Within HISS+SOC, chalcopyrite cadmium germanium diarsenide (space group I-42d) is found to have a computed band gap of 0.69 eV. Measurements on it find a band gap of 0.53 eV. Within PBEsol, BeAlGaTe3Se (space group P1) is found to have a computed band gap of 0.88 eV. Within SG4, Be2Zn3S3Te2 (space group R3m) is found to have a computed band gap of 0.51 eV. Pb2HfTiSe6 (space group P-1) was studied in r2SCAN (remark: doubtful: the gap is so narrow that the bands may be crossed or inverted), where its computed band gap equals 0.08 eV.